* ScPtPd2 (space group P4/mmm): DFT (PBEsol) average DOS within approximately ±0.2 eV of the Fermi level 0.750 states/eV per atom, Fermi velocity averaged over the Fermi surface 3.537 10⁵ m/s, Voigt–Reuss–Hill shear modulus 83.56 GPa, Young's modulus E in the Hill approximation 218.3 GPa, elastic stiffness constant C11 263.4 GPa, elastic stiffness constant C12 151.3 GPa
* La2Co3Ge (space group #166): r2SCAN meta-GGA average DOS within approximately ±0.2 eV of the Fermi level 0.671 states/eV per atom
* LiMgPtSn (space group F-43m): DFT (PBEsol) average DOS within approximately ±0.2 eV of the Fermi level 0.270 states/eV per atom, Fermi velocity averaged over the Fermi surface 9.738 10⁵ m/s, Voigt–Reuss–Hill shear modulus 45.67 GPa, Young's modulus E in the Hill approximation 118.5 GPa, elastic stiffness constant C11 125.7 GPa, elastic stiffness constant C12 83.79 GPa
* awaruite (Ni3Fe), under uniaxial strain of -3% in the [110] direction: HSE06 hybrid DFT average DOS within approximately ±0.2 eV of the Fermi level 0.198 states/eV per atom, degree of spin polarisation around EF 6.12 %, highest spin moment of any atom 3.559 μ_B, elastic strain energy 9.714 meV/atom, σ_uniaxial (tensile > 0) -9.332 GPa; vs measured: unstrained Ni3Fe (Cu3Au type, Pm-3m): ordered moment = 2.97 μB (for Fe, ordered, neutron diffraction)
* MgY3O (space group #221): r2SCAN meta-GGA average DOS within approximately ±0.2 eV of the Fermi level 0.478 states/eV per atom, Voigt–Reuss–Hill shear modulus 53.05 GPa, Young's modulus E in the Hill approximation 128.4 GPa, elastic stiffness constant C11 132.2 GPa, elastic stiffness constant C12 44.85 GPa, elastic stiffness constant C44 60.42 GPa
* Ti3S2Se4 (space group #156): DFT-LDA average DOS within approximately ±0.2 eV of the Fermi level 0.292 states/eV per atom
* InAl4N2As3 (space group #119): TASK average DOS within approximately ±0.2 eV of the Fermi level 0.072 states/eV per atom
* Si2CGe (space group #25), under uniaxial strain of -2.25% in the [010] direction, other dimensions fixed: GFN1-xTB (tight binding) average DOS within approximately ±0.2 eV of the Fermi level 0.093 states/eV per atom, elastic strain energy 4.486 meV/atom, σ_uniaxial (tensile > 0) -3.986 GPa